DFT results

According to HISS, V_C near the SiO2/4H-SiC(1-100) interface (at a depth of 3.8 Å in the 4H-SiC from interface 2, site bound to 4 Si) (remark: one site in one model; the same calculation in HSE06 missed its lab check) has a Fermi level above the 4H-SiC VBM at which charge states +2 and +1 have equal formation energy of 1.75 eV, a Fermi level above the 4H-SiC VBM at which charge states +1 and 0 have equal formation energy of 1.92 eV, a Fermi level above the 4H-SiC VBM at which charge states 0 and -1 have equal formation energy of 3.07 eV and a Fermi level above the 4H-SiC VBM at which charge states -1 and -2 have equal formation energy of 3.13 eV.